| formula | symmetry | functional | remark | result |
|---|---|---|---|---|
| tetragonal SrPbTi<sub>2</sub>O<sub>6</sub> | I-42m, #121 | PBE+U | doubtful | average electron effective mass 0.79 m_e |
| orthorhombic ordered W<sub>0.25</sub>Mo<sub>0.75</sub>Se<sub>2</sub> | Pmm2, #25 | HSE06@PBE | - | calculated electronic band gap 1.34 eV |